LiLu₂FeO₆ (No. 148), magnetic ordering: 120° spiral / PBEsol / net moment 0.00 μB/atom
lanthanum cobaltite (No. 74), P = 3 GPa / PBEsol / net moment 0.21 μB/atom; vs experimental value: LaCoO3 (phase not stated): saturation moment per atom 0.14 μB (epitaxial film under tensile strain)
Hf₆MnAsP (No. 174), ferromagnetic order / optPBE-vdW (remark: doubtful) / net moment 0.11 μB/atom
Cs₄MoS₄ (No. 215) / HSEsol / net moment 0.22 μB/atom
Fe₅RhPt₂ (No. 156) / PBEsol / net moment 1.78 μB/atom
NpNi₂Si₂ (No. 139), +1.5% (110) biaxial strain / PBEsol+SOC / net moment 0.00 μB/atom
MoTlOF₂ (No. 123), P4/mmm ordering / PBEsol / net moment 0.00 μB/atom
Co₃GeSi (No. 63), -2.4% biaxial strain parallel to (001), zero out-of-plane strain / WC / net moment 0.22 μB/atom
CuAu-I-type NiMn, in the unit cell of RuMn / PBEsol / net moment 0.00 μB/atom
uranium diarsenide (No. 62), +3.6% (100) biaxial strain / HSE06 / net moment 0.67 μB/atom
Cu₂CrGeSe₄ (No. 121) / MS-B86bl / net moment 0.50 μB/atom
Sc5MnPd4 (P4/mmm), spins alternating (001) planes / PBEsol / net moment 0.00 μB/atom